{"compound": "lithium metasilicate", "space_group": "Cmc2₁", "system": "+1.2% [010] uniaxial strain", "method": "PBEsol", "longest O–X distance (X = first-shell neighbor) [Å]": 1.695, "mean transverse strain ε_trans [%]": -0.287}
{"compound": "Fe₂OY", "space_group": "Imma", "system": "-1.5% [010] uniaxial strain", "method": "PBEsol", "longest O–X distance (X = first-shell neighbor) [Å]": 1.929, "mean transverse strain ε_trans [%]": 0.488}
{"compound": "PdO2F", "space_group": "C2221", "system": "-1.5% biaxial strain in the (010) plane", "method": "r2SCAN", "longest O–X distance (X = first-shell neighbor) [Å]": 1.319, "strain component in the direction normal to (010) [%]": 0.736}
{"compound": "sodium selenate", "space_group": "Cmcm", "system": "-1.5% [010] uniaxial strain", "method": "r2SCAN", "longest O–X distance (X = first-shell neighbor) [Å]": 1.664, "mean transverse strain ε_trans [%]": 0.290}
{"compound": "Sr4NbSb3O14", "space_group": "Cm", "system": "+2% biaxial strain in the (001) plane", "method": "PBEsol", "longest O–X distance (X = first-shell neighbor) [Å]": 2.122, "strain component in the direction normal to (001) [%]": -1.251}
{"compound": "Cd4Hf3SnO12", "space_group": "P-1", "system": "+1.5% uniaxial strain along [001]", "method": "r2SCAN", "longest O–X distance (X = first-shell neighbor) [Å]": 2.400, "mean transverse strain ε_trans [%]": -0.380}
{"compound": "C₁₈H₂₄N₂O₄", "space_group": "P1̄", "system": "at 2 gigapascals", "method": "HSE06+D3", "longest O–X distance (X = first-shell neighbor) [Å]": 1.277, "ΔV/V [%]": -10.64}
{"compound": "ScO2", "space_group": "C2/m", "system": "+2.4% biaxial strain in the (001) plane", "method": "HSE06", "longest O–X distance (X = first-shell neighbor) [Å]": 2.170, "strain component in the direction normal to (001) [%]": -2.296}
{"compound": "MoO₆Sr₃", "space_group": "C2/m", "system": "at 10 gigapascals", "method": "HSE06", "longest O–X distance (X = first-shell neighbor) [Å]": 1.898, "ΔV/V [%]": -7.300}
{"compound": "SrO2", "space_group": "Pnma", "method": "PBEsol", "longest O–X distance (X = first-shell neighbor) [Å]": 1.486}
{"compound": "α-oxygen", "system": "(100) plane strained biaxially by -3%", "method": "rVV10", "longest O–X distance (X = first-shell neighbor) [Å]": 1.228, "strain component in the direction normal to (100) [%]": 2.966}
{"compound": "bismuth oxysulfide", "space_group": "Pnnm", "system": "(100) plane strained biaxially by +1.5%", "method": "HSE06", "longest O–X distance (X = first-shell neighbor) [Å]": 2.423}
{"compound": "Gd2S3-type yttria", "space_group": "Pnma", "system": "(001) plane strained biaxially by -0.8%", "method": "r2SCAN", "longest O–X distance (X = first-shell neighbor) [Å]": 2.714, "strain component in the direction normal to (001) [%]": 0.819}
{"compound": "Mg₂O₃V", "space_group": "Immm", "system": "+1% [010] uniaxial strain", "method": "HSE06", "longest O–X distance (X = first-shell neighbor) [Å]": 2.153, "mean transverse strain ε_trans [%]": -0.190}
{"compound": "C2N4O4Te3", "space_group": "C2/c", "system": "-1.2% uniaxial strain along [010]", "method": "HSE06+D3", "longest O–X distance (X = first-shell neighbor) [Å]": 1.242, "mean transverse strain ε_trans [%]": 0.168}
{"compound": "Pb2SiO4", "space_group": "Pnma", "system": "at 5 GPa", "method": "r2SCAN", "longest O–X distance (X = first-shell neighbor) [Å]": 1.644, "ΔV/V [%]": -8.170}
{"compound": "beta-lithium orthotantalate", "system": "-1% [001] uniaxial strain", "method": "HSE06", "longest O–X distance (X = first-shell neighbor) [Å]": 2.208, "mean transverse strain ε_trans [%]": 0.304}
{"compound": "Bi₂MgO₄", "space_group": "C2/m", "system": "at 3 gigapascals", "method": "HSE06", "longest O–X distance (X = first-shell neighbor) [Å]": 2.325, "ΔV/V [%]": -5.569}
{"compound": "Na₅NpO₆", "space_group": "C2/m", "system": "(100) plane strained biaxially by +0.75%", "method": "r2SCAN", "longest O–X distance (X = first-shell neighbor) [Å]": 2.047, "strain component in the direction normal to (100) [%]": -0.372}
{"compound": "bismuth tungstate", "space_group": "Aea2", "system": "(001) plane strained biaxially by -4.5%", "method": "HSE06", "longest O–X distance (X = first-shell neighbor) [Å]": 2.824, "strain component in the direction normal to (001) [%]": 1.801}
{"compound": "InO₄Ru", "space_group": "P2₁/c", "system": "(001) plane strained biaxially by -1.5%", "method": "r2SCAN", "longest O–X distance (X = first-shell neighbor) [Å]": 2.144, "strain component in the direction normal to (001) [%]": 1.353}
{"compound": "ordered LaTa₀.₅Nb₀.₅O₄", "space_group": "C2", "system": "(100) plane strained biaxially by +1.6%", "method": "HSE06", "longest O–X distance (X = first-shell neighbor) [Å]": 1.913}
{"compound": "C10H22MgN4O16P4", "space_group": "P-1", "system": "at 2 GPa", "method": "rVV10", "longest O–X distance (X = first-shell neighbor) [Å]": 1.802, "ΔV/V [%]": -6.336}
{"compound": "La₂Mn₂O₅", "space_group": "Pbam", "method": "r2SCAN", "longest O–X distance (X = first-shell neighbor) [Å]": 2.004}
{"compound": "N-niobium(V) oxide", "space_group": "C2/m", "system": "(001) plane strained biaxially by -1%", "method": "HSE06", "remark": "doubtful: the result may have an error that comes from the set-up or the analysis", "longest O–X distance (X = first-shell neighbor) [Å]": 1.989}
{"compound": "aluminum arsenate", "space_group": "C222₁", "system": "(001) plane strained biaxially by -3%", "method": "HSE06", "longest O–X distance (X = first-shell neighbor) [Å]": 1.747}
{"compound": "LaN₂OTa", "space_group": "Fmmm", "system": "+1.5% [100] uniaxial strain", "method": "r2SCAN", "longest O–X distance (X = first-shell neighbor) [Å]": 2.065, "mean transverse strain ε_trans [%]": -0.311}
{"compound": "C16H10ZnN4O2", "space_group": "P-1", "system": "at 2 GPa", "method": "HSE06+D3", "longest O–X distance (X = first-shell neighbor) [Å]": 1.285, "ΔV/V [%]": -9.658}
{"compound": "O₆Pd₃Zn", "space_group": "Cmmm", "system": "-1% [010] uniaxial strain", "method": "HSE06", "longest O–X distance (X = first-shell neighbor) [Å]": 2.157, "mean transverse strain ε_trans [%]": 0.318}
{"compound": "C₁₇H₁₃F₃O₅S", "space_group": "P1̄", "method": "rVV10", "longest O–X distance (X = first-shell neighbor) [Å]": 1.612}
{"compound": "magnesium orthostannate", "space_group": "C2/m", "system": "+1.5% [100] uniaxial strain", "method": "r2SCAN", "longest O–X distance (X = first-shell neighbor) [Å]": 2.133, "mean transverse strain ε_trans [%]": -0.357}
{"compound": "theta-Al2O3", "space_group": "C2/m", "system": "+1.2% uniaxial strain along [100]", "method": "HSE06", "longest O–X distance (X = first-shell neighbor) [Å]": 1.997, "mean transverse strain ε_trans [%]": -0.329}